Computed values

## Ta5AlSi2 in Fmmm, Sn substituting for Al, 1 in 4
r2SCAN+SOC results
substitution energy: 0.9 eV

## Hf3Ta2S5Se5 in P3m1, As atom occupying a S lattice site (As_{S}) (site 1 of 5), 1 in 15
PET-OMat-S (machine-learned potential) results
remark: doubtful: it includes the strain energy of another functional's geometry
substitution energy: 1.3 eV

## ordered Sn0.25Ge0.3125Si0.4375 in P3m1, C atom occupying a Si lattice site (C_{Si}) (site 5 of 7), 1 in 21
SOGGA results
remark: doubtful: it includes the strain energy of another functional's geometry
substitution energy: 2.6 eV

## orthorhombic CdP2, Al atom occupying a Cd lattice site (Al_{Cd}), 1 in 8
DFT (LDA) results
remark: doubtful: it includes the strain energy of another functional's geometry
substitution energy: 0.1 eV

## Ni3Sn in I4/mmm, Pb substituting for Sn, 1 in 8
PET-OMat-S (machine-learned potential) results
substitution energy: 1.4 eV

## La2AgP2O in C2/m, Cd atom occupying an Ag lattice site (Cd_{Ag}), 1 in 6
hybrid DFT (HSE06) results
remark: doubtful: it includes the strain energy of another functional's geometry
substitution energy: 0.6 eV

## PtNi3Ge2 in P4mm, Pb atom occupying a Ge lattice site (Pb_{Ge}) (next to 5 Ni and 4 Pt), 1 in 8
PET-OMat-S (machine-learned potential) results
substitution energy: 1.8 eV

## B2 VRu in Pm-3m, Sb atom occupying a vanadium lattice site (Sb_{V}), 1 in 16
DFT (PBEsol) results
substitution energy: 0.5 eV

## hexagonal GdInO3, F atom occupying an O lattice site (F_{O}) (site 4 of 4), 1 in 18
hybrid DFT (HSE06) results
remark: doubtful: it includes the strain energy of another functional's geometry
substitution energy: -0.1 eV

## Cd3Zn2Se2Te3 in Cm, Hg atom occupying a Cd lattice site (Hg_{Cd}) (next to 4 Se), 1 in 9
r2SCAN+D4 results
remark: doubtful: it includes the strain energy of another functional's geometry
substitution energy: 1.0 eV

## HfTaN in P4/nmm, Bi atom occupying a Ta lattice site (Bi_{Ta}), 1 in 8
r2SCAN+SOC results
remark: doubtful: it includes the strain energy of another functional's geometry
substitution energy: 3.4 eV

## Hf4SiC2 in P21/m, B substituting for C, 1 in 8
PET-OMat-S (machine-learned potential) results
substitution energy: 1.0 eV